r²SCAN gives the (001) surface of CoPd7 in I4/mmm (ending in 2 Pd over 2 Pd and CoPd) a work function of 5.11 eV.
r²SCAN gives the (1 1 1) surface of cubic Ti6Rh7Al16 intermetallic in Fm-3m (outermost layer 3 Al, subsurface Al) a work function of 4.44 eV.
r²SCAN gives the (0 1 0) surface of orthorhombic zirconium palladium phosphide (Zr5Pd9P7) in Amm2 (outermost layer half a plane of Zr, subsurface Pd) a work function of 3.15 eV.
r²SCAN predicts that the (1 0 0) surface of orthorhombic tantalum cobalt silicide (TaCoSi) in Pnma (outermost layer Ta, subsurface Ta) has a work function of 4.10 eV.
r²SCAN gives the (0 1 0) surface of monoclinic titanium vanadium oxide (TiV3O8) in Cm (outermost layer TiV3O8, subsurface TiV3O8) a work function of 4.88 eV.
r²SCAN gives the (0 0 1) surface of tetragonal molybdenum phosphide (MoP) in I41md (outermost layer Mo, subsurface P) a work function of 4.30 eV.
r²SCAN predicts that the rhombohedral CN3Zr6(01-12) surface in R3 (outermost layer 2 Zr, subsurface 2 N) has a work function of 3.02 eV.
r²SCAN gives the (1 1 0) surface of tetragonal SrPd2Al9 intermetallic in I41/amd (outermost layer 2 Al, subsurface 2 Al and 2 Pd) a work function of 4.29 eV.
r²SCAN predicts that the (0001) surface of hexagonal zirconium tin boride (Zr5Sn3B) in P63/mcm (outermost layer ZrB (out of Zr2B), subsurface Zr3Sn3) has a work function of 3.37 eV.
r²SCAN gives the (10-10) surface of hexagonal potassium niobium sulfide (KNbS2) in P63/mmc (outermost layer half a plane of KNb, subsurface S) a work function of 2.75 eV.
r²SCAN predicts that the tetragonal SeSiY2(1 0 0) surface in I41/amd (outermost layer SeSiY2, subsurface SeSiY2) has a work function of 3.76 eV.
r²SCAN gives the (1 1 0) surface of tetragonal TbMn4Al8 intermetallic in I4/mmm (outermost layer half a plane of Mn, subsurface 2 Al) a work function of 4.35 eV.
r²SCAN gives the (0 1 0) surface of orthorhombic terbium platinum silicide (TbPt2Si) in Pnma (outermost layer half a plane of Pt, subsurface TbSi) a work function of 3.86 eV.
r²SCAN gives the (0 1 0) surface of orthorhombic Y3Pd intermetallic in Pnma (outermost layer Y, subsurface YPd) a work function of 2.89 eV.
r²SCAN predicts that the (1 0 0) surface of tetragonal gallium chromium tantalum oxide (GaCrTaO6) in P42nm (outermost layer 3 O, subsurface GaCrTa) has a work function of 6.63 eV.
r²SCAN gives the (1 0 3) surface of tetragonal gadolinium palladium germanide (GdPd2Ge2) in I4/mmm (outermost layer Pd, subsurface Ge) a work function of 4.27 eV.